First-principles data

PBE0-D3(BJ)//ωB97X-D3(BJ) predicts that the gas-phase dissociative ionization e⁻ + FeO(OH) → FeO⁺ + OH + 2 e⁻ (remark: not checked against measurements; a ground state's spin is unsure) has a thermochemical threshold energy at 0 K of 12.38 eV.

DFT-r2SCAN predicts that a Hf atom (bonded to 6 O at 2.00 to 2.25 Å; bonded to the added O; 2.9 Å into the amorphous HfO2 from the electrode's outer plane) at interstitial O (2.0 Å into the amorphous HfO2 from the electrode's outer plane) in a stack of MIM capacitor with TiN(001) electrodes, amorphous HfO<sub>2</sub> and amorphous SiO<sub>2</sub> dielectrics and 1.7 added O per nm² (remark: one small model of the interface; includes a wider rearrangement of the stack; atoms move off their sites) has a Bader charge of Hf (ground state) of 2.72 e and a gain of electrons on the atom with a core hole (in the bands within about 1 eV of the Fermi level) of 0.40.

ωB97X-D3(BJ) gives gaseous Ta(OEt)5⁻ (doublet, anion of: pentaethoxotantalum) (remark: the ion is at best metastable) a Hirshfeld charge on the Ta atom of 0.69 e, a least positive Hirshfeld charge on one ethoxo ligand of -0.38 e, a most positive Hirshfeld charge on one ethoxo ligand of -0.29 e, a Hirshfeld spin population on the Ta atom of 0.78, a lowest Hirshfeld spin population on one ethoxo ligand of 0.01 and a highest Hirshfeld spin population on one ethoxo ligand of 0.06.

DD-RSH-CAM predicts that W on Hf's site in 1T-HfS2 (P-3m1) has a distance from the W atom to its nearest neighbour, S (charge +2) of 2.29 Å, a displacement of the W atom from the lattice site (charge +2) of 0.29 Å, a distance from the W atom to its nearest neighbour, S (charge +1) of 2.29 Å, a displacement of the W atom from the lattice site (charge +1) of 0.14 Å, a distance from the W atom to its nearest neighbour, S (charge 0) of 2.45 Å and a displacement of the W atom from the lattice site (charge 0) of 0.00 Å.

rev-vdW-DF2 predicts that PH<sub>3</sub>(a) → PH<sub>2</sub>(a) + H(a) on IrAl(110)-Al/Ir (remark: not checked against measurements) has a reaction energy (each species adsorbed separately) of -0.80 eV.

ωB97X-D3(BJ) predicts that gaseous Ni(CO)3(PH3)⁺ (doublet, cation of: tricarbonyl(phosphine)nickel) has a Hirshfeld charge on the Ni atom of 0.10 e, a Hirshfeld charge on each carbonyl ligand of 0.19 e, a Hirshfeld charge on the phosphine ligand of 0.36 e, a Hirshfeld spin population on the Ni atom of 0.88, a Hirshfeld spin population on each carbonyl ligand of 0.03 and a Hirshfeld spin population on the phosphine ligand of 0.04.

r²SCAN+rVV10 predicts that the etch step *AlF + *F → AlF2(g) (the Al is an adatom, and takes F from the terrace) on Al(111) with a terrace F coverage of 3.6 nm⁻² (simulation cell with a 1.10 nm² cross-section parallel to the surface) (remark: the open-shell product is less sure) has a zero-point correction to the reaction energy (to the separated products) of -0.03 eV.

HSE06 + Boltzmann transport with a constant mean free path gives Pt<sub>3</sub>NaB (P6/mmm) (cell and coordinates from the r²SCAN meta-GGA) (remark: not checked against measurements) a transverse orbital magnetoresistance Δρ/ρ (averaged over three axes, with field times mean free path at 100 T nm) of 1.6 %, a transverse orbital magnetoresistance Δρ/ρ (averaged over three axes, with field times mean free path at 1000 T nm) of 45 %, a longitudinal orbital magnetoresistance Δρ/ρ (averaged over three axes, with field times mean free path at 100 T nm) of 0.39 % and a longitudinal orbital magnetoresistance Δρ/ρ (averaged over three axes, with field times mean free path at 1000 T nm) of 6.3 %.

DFT-r2SCAN predicts that O-vacancy defect near the interface of an amorphous SiO<sub>2</sub> film on amorphous InGaZnO<sub>4</sub> (model #2) (distance from interface 1 into the amorphous SiO<sub>2</sub>: 0.4 Å) (remark: one site in one model; a metastable level in HSE06; includes a wider rearrangement of the stack; the same calculation in HSE06 missed its lab check) has a transition level above valence band of amorphous InGaZnO4 (+2/+1) of 0.85 eV and a transition level above valence band of amorphous InGaZnO4 (+1/0) of 0.63 eV.

LAK on r²SCAN geometries gives a Zn atom (bonded to 4 O; 3.97 Å from the defect) at an O vacancy holding one H (charge +1; as H on metal; the missing O was bonded to 1 In, 1 Ga and 2 Zn; nearest metals Ga at 2.0 Å, Zn at 2.2 Å, Zn at 2.4 Å, In at 3.0 Å and Ga at 3.1 Å) in amorphous InGaZnO<sub>4</sub> (remark: such values missed their lab check; a learned potential made the glass; the sign means little, as η is near 1) a quadrupole coupling C_Q of ⁶⁷Zn of 18.7 MHz.

PBEsol ΔSCF on r²SCAN+rVV10 geometries predicts that an O atom (in C2H4O2; bonded to H and C) of reacted acetic acid (inserted into a surface Si-Si bond) on dimerized Si(100) (2×1) fully covered by NH<sub>2</sub>/H pairs, one per dimer, with the NH<sub>2</sub> groups in line along one side of the row (θ = 0.85 nm⁻²) (remark: other products may be lower) has a core-level O 1s binding energy (from the vacuum level of the adsorbate-free surface, calibrated to one measured line) of 536.87 eV.

rev-vdW-DF2//r²SCAN+rVV10 predicts that H2 adsorbed on β-Si3N4(0001) with 6.0 OH and 6.0 NH per nm², carrying the product of Mo(CO)6 → Mo(CO)5* + CO (cell footprint 1.50 nm²) (remark: not checked against measurements; the slab has a lower form) has a molecular adsorption energy (negative if bound) of -0.08 eV.

HISS gives Ru on Ga's site in wurtzite GaN (P63mc) (net spin 1 μB at charge +2 and 0 μB at charge +1) (remark: this method missed its lab check) a transition level above valence band (+2/+1) of 0.60 eV and a transition level below conduction band (+2/+1) of 3.46 eV.

LC-ωPBE-D3(BJ)/SMD//B3LYP-D4 predicts that the aqueous reaction NH2OH + Hf(OH)3(OHf(OH)3) → Hf(OH)3(ONH2) + Hf(OH)4 (undissociated molecules at 1 mol/L in pure water, no explicit solvent) (remark: checked against only a few measurements) has a Gibbs energy of reaction at 25 °C of -12.5 kJ/mol.

optB88-vdW//rev-vdW-DF2 predicts that the reaction CH3N(CH)CCH2* → CH3N(CH)CCH* + H* on Al/Co-terminated CoAl(110) (remark: the same calculation in rev-vdW-DF2 missed its lab check) has an activation barrier from the adsorbed reactant of 0.34 eV.

optB88-vdW//rev-vdW-DF2 gives atomic Al adsorbed on Ru(0001) (remark: the same calculation in rev-vdW-DF2 missed its lab check) a formation energy (against Al(s)) of -0.88 eV.